DFT results

Task: estimate the r²SCAN result for NaLaS2 (C2).
Answer: ΔHf -2.1 eV/atom